Calculated properties

S substituting for Ru at the Σ7 (321)[-111] symmetric tilt grain boundary in CsCl-type RuAl, 1.0 solute atoms per nm²
functional: RPBE
remark: not checked against measurements
segregation energy from the same sort of site in bulk RuAl (negative if bound) at the most stable site: -1.40 eV